DFT results

the reaction Al(acac)(CH3)2* → Al(CH3)2* + acac* on Ni(111), acac: acetylacetonate
functional: rev-vdW-DF2
remark: this method missed its lab check; DFT didn't follow the whole path
energy of the activated complex relative to the reactant in the gas phase: -0.57 eV

formation of CH$_3$C(CH$_3$)OH* and H* from CH$_3$CH(CH$_3$)OH* on the Mo(110) slab with Cp preadsorbed at a surface density of 2.3 nm⁻², 1.75 nm² cell
functional: rev-vdW-DF2
remark: this method missed its lab check on clean surfaces' barriers; any barrier to entering the layer is left out
energy of the activated complex relative to the reactant in the gas phase: 0.13 eV

reaction Ir(MeCp)(cod)* → Ir(cod)* + (MeCp)* on Ir(111) precovered with 1.2 (MeCp) per nm², 1.61 nm² cell, cod: 1,5-cyclooctadiene
functional: r2SCAN+rVV10//rev-vdW-DF2
remark: the same calculation in rev-vdW-DF2 missed its lab check on clean surfaces' barriers; the path may rise further; any barrier to entering the layer is left out; only an estimate, as no saddle converged
energy of the activated complex relative to the reactant in the gas phase: -0.11 eV

*SiH$_3$N(CH$_3$)$_2$ decomposition to *N(CH$_3$)$_2$ + *SiH$_3$ over the Si-terminated (110) facet of Mo$_3$Si already covered by 16.3 O adatoms per nm², 1.35 nm² cell
functional: r2SCAN+rVV10//rev-vdW-DF2
remark: the same calculation in rev-vdW-DF2 missed its lab check on clean surfaces' barriers; the barrier may be too high, as the path starts above the reactants' lowest state; the surface itself rearranges; counts from the reactant's rearranged layer; the top may be too high, as its layer is in a higher form than the reactant's; the search may have missed a lower arrangement of the layer; may include a further rebuilding of the surface; any barrier to entering the layer is left out
energy of the activated complex relative to the reactant in the gas phase: 0.07 eV